DFT results

Task: estimate the HSE06 result for Al3Ni2V (P4/mmm).
Answer: calculated band gap 0.00 eV

Task: estimate the vdW-DF-C09 result for ZnZr3 (I4/mmm).
Answer: volume per atom 19.7 Å3/atom

Q: What does PBEsol give for CdAu2Zr3 (P4/mmm) (in the unit cell of Zr3Au2In)?
A: The DOS within ~0.2 eV of E_F is 1.110 states/eV per atom, the Drude plasma energy ħω_p averaged over directions is 5.923 eV, the Drude plasma frequency for light polarized in the basal plane is 6.336 eV, the intraband plasma energy for polarisation parallel to the c axis is 4.994 eV, the ρ × λ (directional average) is 7.391 10⁻¹⁶ Ω m² and the resistivity–mean free path product in the basal plane is 6.307 10⁻¹⁶ Ω m².

Q: What does MS1 give for Mo3Nb2 (R-3m)?
A: The volume per atom is 16.4 Å3/atom.